At the GGA-PBEsol level, the (1 1 1) L12 TiAl3 surface (slab thickness = 11.4 Å) shows a surface energy per unit area of 1.14 J m⁻².
According to vdW-DF-C09, the (010) surface of YWN3 (Ama2) (21.7 Å film) (remark: doubtful: it includes the strain energy of another functional's geometry) has a surface energy per unit area of 1.29 J m⁻².
According to HSE06 hybrid DFT, the (1 0 0) Zr4IrGa surface (I422) (slab thickness = 6.6 Å) (remark: doubtful: it includes the strain energy of another functional's geometry) has a surface energy per unit area of 1.96 J m⁻².
At the SevenNet-l3i5+D3(BJ) (machine-learned potential) level, the (11-20) LuScO3 surface (P63/mmc) (slab thickness = 7.0 Å) shows a surface energy per unit area of 1.52 J m⁻².
According to optPBE-vdW, the (0001) surface of Ti2Pt3Zn2 (R-3m) (6.6 Å film) has a surface energy per unit area of 0.93 J m⁻².
According to r2SCAN+D3(BJ)-ATM, the (100) surface of Rb2PdSSe (Cmc21) (3.7 Å film) has a surface energy per unit area of 0.55 J m⁻².
According to TM, the (1 1 0) ordered In0.5Ga0.5As0.5Sb0.5 surface (P4mm) (slab thickness = 13.4 Å) (remark: doubtful: it includes the strain energy of another functional's geometry) has a surface energy per unit area of 0.35 J m⁻².
At the mBEEF level, the (1 0 0) SrMgPdSi2 surface (I-4m2) (slab thickness = 4.2 Å) (remark: doubtful: it includes the strain energy of another functional's geometry) shows a surface energy per unit area of 0.91 J m⁻².